When a (001) slab of Sr2Ga2Ge [C2/m, monoclinic] (slab thickness = 10.5 Å) is calculated with GGA-PBEsol, the γ_surf is 0.7 J m⁻².